Calculated properties

| formula | system | method | remark | result |
|---|---|---|---|---|
| clean (11-20)-oriented InN surface | reaction NH3(g) → NH2* + H* (dissociative adsorption; NH2 goes to the In atom and H to the N atom) at two bonded surface atoms (bare In and bare N), 1.40 nm² supercell | HSE06-D3(BJ)//r2SCAN+rVV10 | not checked against measurements | adsorption energy prior to reaction, negative for binding -1.55 eV; reaction energy relative to the separated reactants -1.41 eV |
| (0001) face of β-Si3N4 bearing 6.0 NH2 and 6.0 NH per 100 Å² | reaction N-H* + SiH3Cl → N-SiH3* + HCl (first ligand exchange), cell area 1.50 nm² | HSE06-D3(BJ)//r2SCAN+rVV10 with a ωB97M-V cluster correction | not checked against measurements | adsorption energy prior to reaction (negative values indicate binding) -0.55 eV; energy of reaction ΔEr (reactants and products both separated) 0.12 eV; energy of reaction with all products still adsorbed, relative to the isolated reactants -0.13 eV; gaseous product desorption energy 0.24 eV |
| hydroxylated α-Al2O3(0001) surface with 15.3 nm⁻² of bridging OH | reaction O-H* + Ge(OEt)4 → O-Ge(OEt)3* + EtOH (first ligand exchange), cell area 1.37 nm² | rev-vdW-DF2//r2SCAN+rVV10 | not checked against measurements | adsorption energy prior to reaction (negative values indicate binding) -1.17 eV; energy of reaction ΔEr (reactants and products both separated) -0.67 eV; energy of the separated products relative to the separated reactants for the best site identified -0.92 eV; energy of reaction with all products still adsorbed, relative to the isolated reactants -1.47 eV; gaseous product desorption energy 0.80 eV |
| Ge(111), with one H on each top Ge atom | etch step (*Ge)2GeI2 + I(g) → (*Ge)GeI3 + *Ge• (I• breaking the Ge-Ge back bond; once the site has reacted with 1 HI), 1.25 nm² cell | RPBE//r2SCAN+rVV10 | not checked against measurements; without the halogen atom's spin-orbit coupling | pre-reaction adsorption energy, negative for a bound state -0.31 eV; reaction energy from the separated reactants to the product, at the best site found -0.60 eV |
| fluorinated (111) facet of bixbyite In2O3 carrying 3.4 F per square nanometre | ligand transfer F* + SiCl4 → Cl* + SiFCl3, which hands Cl to a top In atom (originally bonded to 3 O and 3 F), 1.78 nm² supercell | r2SCAN+rVV10 | not checked against measurements; the reagent may bind far more strongly at the surface's O | pre-reaction adsorption energy, negative for a bound state -0.50 eV |
| clean β2(2×4) reconstruction of GaAs(001) | reaction H2O(g) → OH* + H* (dissociative adsorption; OH goes to the Ga atom and H to the As atom) at a threefold atom at the trench's edge and the dimer atom that it bears (bare Ga and bare As), 2.55 nm² supercell | RPBE//r2SCAN+rVV10 | not checked against measurements | adsorption energy prior to reaction, negative for binding -0.29 eV; reaction energy relative to the separated reactants -0.08 eV |
| clean GaN(10-10) apart from one Si atom occupying the nearest like top-layer site not bonded to the site | reaction NH3(g) + CH3* → NH2* + CH4(g) (exchange with a surface group; the molecule's H atom bonds to the surface group's C atom, and the rest of the molecule stays on the surface) at a surface Ga atom, neighbouring N site occupied by H, cell area 1.32 nm² | rev-vdW-DF2//r2SCAN+rVV10 | not checked against measurements | adsorption energy prior to reaction, negative for binding -1.86 eV; E_rxn (separated products vs. separated reactants) -1.07 eV; E(adsorbed products) − E(separated reactants), before desorption -1.27 eV; product desorption energy 0.20 eV |
| bare diamond(100) with symmetric dimers (2×1) | etch step CHF3(g) → CF2 (near the surface, with no covalent bond to it) + F (on 1 C) + H (on 1 C) (CHF3 breaking its C-F bond), cell area 1.01 nm² | r2SCAN+rVV10 | not checked against measurements; r2SCAN+rVV10's magnetism here may be an artefact | pre-reaction adsorption energy (negative = favorable) -0.28 eV; reaction energy from separated reactants to product -0.70 eV |
| α-cristobalite SiO2(101) surface with 4.9 single silanol groups/nm² | reaction Sn-O-H* + SiH(NMe2)3 → Sn-O-SiH(NMe2)2* + HNMe2 (next cycle's ligand exchange; following O-H* + SnCl4 → O-SnCl3* + HCl and then O-SnCl3* + H2O → O-SnCl2(OH)* + HCl and then O-SnCl2(OH)* + H2O → O-SnCl(OH)2* + HCl and then O-SnCl(OH)2* + H2O → O-Sn(OH)3* + HCl; the grafted Sn is bonded to one O and one OH of the surface), cell area 1.63 nm² | HSE06-D3(BJ)//r2SCAN+rVV10 with a ωB97M-V cluster correction | not checked against measurements; includes a rearrangement of the surface; the starting surface has a lower form | adsorption energy prior to reaction (negative values indicate binding) -1.12 eV |
| (2×1)-reconstructed Si0.5Ge0.5(100) surface with each dimer atom terminated by one chlorine atom | etch step Cl2(g) → Cl (held as an anion, near the surface but with no covalent bond to it) + Cl (on the site's neighbour Ge and the site's own Si), with the surface's Ge-Si (the named bond) parted (the first reaction of Cl2 near the Si-Ge dimer bond of (*Ge)2(*GeCl)SiCl), near the site: one Ge that starts bonded to Cl at 2.16, Si at 2.40, Si at 2.41 and Si at 2.46 Å, 1.22 nm² cell | HSE06-D3(BJ)//r2SCAN+rVV10 | not checked against measurements; one random arrangement of the alloy | pre-reaction adsorption energy (negative = favorable) -0.21 eV; reaction energy from separated reactants to product 0.01 eV |
| hydroxylated β-Ga2O3(010) with 5.8 terminal and 5.8 bridging OH/nm² | reaction O-H* + AlCl3 → O-AlCl2* + HCl (first ligand exchange), 1.37 nm² supercell | RPBE//r2SCAN+rVV10 | not checked against measurements | adsorption energy prior to reaction, negative for binding -0.99 eV; E_rxn (separated products vs. separated reactants) -0.93 eV; ΔE_rxn from the separated reactants to the separated products, at the most favourable site found -1.42 eV; E(adsorbed products) − E(separated reactants), before desorption -1.07 eV; product desorption energy 0.14 eV |
| (111) surface of silicon with one Cl atop every top-layer Si atom | etch step F2(g) → F (on its neighbour Si) + F (on the site's own Si), with the surface's Si-Si and Si-Si (the named bond) parted, and Si-Cl formed (the first reaction of F2 near the Si-Si back bond of (*Si)2SiCl2; once the site has reacted with 1 Cl2), 1.15 nm² supercell | HSE06-D3(BJ)//r2SCAN+rVV10 | not checked against measurements; an adsorbed atom starts beneath the surface; includes the strain of a crowded layer | pre-reaction adsorption energy, negative for a bound state -0.02 eV; reaction energy from the separated reactants to the product -7.16 eV |
| clean (110)-oriented AlSb surface | reaction GaCl3(g) → GaCl2* + Cl* (dissociative adsorption; GaCl2 goes to the Sb atom and Cl to the Al atom) at two bonded surface atoms (bare Al and bare Sb), 1.61 nm² supercell | RPBE//r2SCAN+rVV10 | not checked against measurements | adsorption energy prior to reaction, negative for binding -1.38 eV |
| MgF2(110) surface | ligand transfer F* + AlCl(CH3)2 → CH3* + AlFCl(CH3), which hands CH3 to a top Mg atom (originally bonded to 5 F), 1.58 nm² supercell | RPBE//r2SCAN+rVV10 | not checked against measurements | pre-reaction adsorption energy, negative for a bound state -0.87 eV; energy of the adsorbed products relative to the separated reactants, before desorption 0.59 eV; E_rxn for the most stable form of the surface found, isolated reactants to isolated products 1.68 eV |
| clean Ge(001) 2×1 | reaction AsH3(g) → AsH2* + H* (dissociative adsorption; AsH2 goes to the Ge atom and H to the P atom) at the two atoms of one dimer (bare Ge and bare P), 2.56 nm² supercell | r2SCAN+rVV10 | not checked against measurements; the adsorbed state is at another site | adsorption energy prior to reaction, negative for binding -0.87 eV |
| fivefold-coordinated site on ScF3(100) | ligand transfer F* + SiBr4 → Br* + SiFBr3, which hands Br to a top Sc atom (originally bonded to 5 F), 1.62 nm² supercell | RPBE//r2SCAN+rVV10 | not checked against measurements | pre-reaction adsorption energy, negative for a bound state 0.85 eV; reaction energy at infinite separation of both reactants and products -0.17 eV; energy of the adsorbed products relative to the separated reactants, before desorption 0.44 eV; E_des of the gaseous product -0.61 eV |